Computed values

CCSD(T)//ωB97X-D3(BJ) run on metathesis reaction TiF₄ + Ga(CH₃)₃ → Ti(CH₃)F₃ + Ga(CH₃)₂F in the gas phase (remark: not checked against measurements; DFT didn't confirm the whole path; its basis overbinds saddles with such heavy atoms, so the barrier is probably too low) finished: relative enthalpy ΔH of the singlet TS in step 1 of 2 at 298 K (separated reactants as zero) = -11.4 kJ mol⁻¹
PW6B95-D3(BJ)//ωB97X-D3(BJ) run on gas-phase ligand exchange Mo(CH2CHCH2)Cp(CO)2 + TiCl₄ → MoCpCl(CO)2 + Ti(CH₂CHCH₂)Cl₃ (remark: not checked against measurements) finished: relative enthalpy ΔH of the singlet TS in step 1 of 2 at 298 K (separated reactants as zero) = 113.8 kJ mol⁻¹
ωB97M-V//ωB97X-D3(BJ) run on gas-phase oxidative addition Ir(EtCp)(CO) + SiH2Cl2 → IrH(SiHCl2)(EtCp)(CO) (remark: this method missed its lab check on activation energies; part of the path wasn't followed, so the barrier may be higher; a lower saddle may exist; strong spin-orbit coupling is left out) finished: activation enthalpy on the triplet pathway at 298 K, separated-reactant reference = -12.3 kJ mol⁻¹
ωB97M-V//ωB97X-D3(BJ) run on gas-phase ligand exchange Ti(N(CH3)2)3Cp + Zn(C2H5)2 → Ti(N(CH3)2)2(C2H5)Cp + Zn(N(CH3)2)(C2H5) (remark: not checked against measurements; part of the path wasn't followed, so the barrier may be higher) finished: activation enthalpy ΔH‡ at 298 K relative to separated reactants (singlet pathway) = 70.4 kJ mol⁻¹
PBE0-D3(BJ)//ωB97X-D3(BJ) run on the gas-phase ligand exchange MoCp2Cl2 + SiH3N(CH3)2 → Mo(N(CH3)2)Cp2Cl + SiH3Cl (remark: not checked against measurements; part of the path wasn't followed, so the barrier may be higher) finished: relative enthalpy ΔH of the singlet TS in step 1 of 2 at 298 K (separated reactants as zero) = 140.4 kJ mol⁻¹
PBE0-D3(BJ)//ωB97X-D3(BJ) run on gas-phase ligand exchange NbCp(CO)4 + AlCl3 → NbCl(CO)4 + AlCpCl2 (remark: not checked against measurements; one step's saddle wasn't found in DFT) finished: relative enthalpy ΔH of the singlet TS in step 1 of 2 at 298 K (separated reactants as zero) = 43.8 kJ mol⁻¹
PW6B95-D3(BJ)//ωB97X-D3(BJ) run on metathesis reaction NbI₅ + BCl₃ → NbClI₄ + BCl₂I in the gas phase (remark: not checked against measurements) finished: relative enthalpy ΔH of the singlet TS in step 2 of 2 at 298 K (separated reactants as zero) = 15.3 kJ mol⁻¹
PW6B95-D3(BJ)//ωB97X-D3(BJ) run on gas-phase reaction Mo(N(CH3)2)4 + Si(NH2)4 → Mo(N(CH3)2)3(NH2) + Si(NH2)3(N(CH3)2), second reactant: a molecular model of an amino group; surface modeled: silicon nitride (remark: not checked against measurements; DFT didn't confirm the whole path) finished: relative enthalpy ΔH of the singlet TS in step 1 of 2 at 298 K (separated reactants as zero) = 11.2 kJ mol⁻¹
CCSD(T)//ωB97X-D3(BJ) run on the gas-phase ligand exchange InCl3 + SiF4 → InCl2F + SiClF3 (remark: not checked against measurements; the saddle lies below the separated products; part of the path wasn't followed, so the barrier may be higher; its basis overbinds saddles with such heavy atoms, so the barrier is probably too low) finished: activation enthalpy ΔH‡ at 298 K relative to separated reactants (singlet pathway) = 65.8 kJ mol⁻¹
PW6B95-D3(BJ)//ωB97X-D3(BJ) run on the gas-phase ligand exchange Pt(acac)2 + SiCl4 → Pt(acac)Cl + SiCl3OC(CH3)(CHC(CH3)(O)), acac: acetylacetonate (remark: not checked against measurements) finished: relative enthalpy ΔH of the singlet TS in step 1 of 2 at 298 K (separated reactants as zero) = 114.8 kJ mol⁻¹
ωB97M-V//ωB97X-D3(BJ) run on the gas-phase oxidative addition Rh(acac) + H2S → RhH(acac)(SH), acac: acetylacetonate (remark: this method missed its lab check on activation energies; a ground state's spin is unsure; part of the path wasn't followed, so the barrier may be higher) finished: activation enthalpy on the triplet pathway at 298 K, separated-reactant reference = -58.9 kJ mol⁻¹
PBE0-D3(BJ)//ωB97X-D3(BJ) run on bimolecular oxidative-addition reaction between CuI(g) and N₂H₄(g) producing Cu(NH₂)₂I(g) (remark: the same calculation in ωB97M-V missed its lab check on activation energies; spin-contaminated; part of the path wasn't followed, so the barrier may be higher) finished: activation enthalpy ΔH‡ at 298 K relative to separated reactants (singlet pathway) = 11.3 kJ mol⁻¹
r²SCAN-D4//ωB97X-D3(BJ) run on gas-phase ligand exchange Rh(EtCp)(CO)2 + AlH3 → RhH(CO)2 + AlH2(EtCp) (remark: not checked against measurements) finished: relative enthalpy ΔH of the singlet TS in step 1 of 2 at 298 K (separated reactants as zero) = 6.3 kJ mol⁻¹
PBE0-D3(BJ)//ωB97X-D3(BJ) run on the gas-phase reaction WF6 + Si(NH2)(OSiH3)3 → W(NH2)F5 + SiF(OSiH3)3, second reactant: a molecular model of an amino group on oxide; surface modeled: silicon oxynitride (remark: not checked against measurements; DFT didn't confirm the whole path) finished: relative enthalpy ΔH of the singlet TS in step 1 of 2 at 298 K (separated reactants as zero) = 32.3 kJ mol⁻¹
r²SCAN-D4//ωB97X-D3(BJ) run on gas-phase protolysis Ru(CH2CHCH2)2(cod) + HCl → Ru(CH2CHCH2)(cod)Cl + CH3CHCH2, cod: 1,5-cyclooctadiene (remark: the same calculation in ωB97M-V missed its lab check on activation energies) finished: relative enthalpy ΔH of the singlet TS in step 2 of 2 at 298 K (separated reactants as zero) = 65.5 kJ mol⁻¹
ωB97M-V//ωB97X-D3(BJ) run on the gas-phase ligand exchange IrCl(CO)3 + Si2H6 → IrH(CO)3 + SiH3SiH2Cl (remark: not checked against measurements) finished: relative enthalpy ΔH of the singlet TS in step 1 of 2 at 298 K (separated reactants as zero) = 22.2 kJ mol⁻¹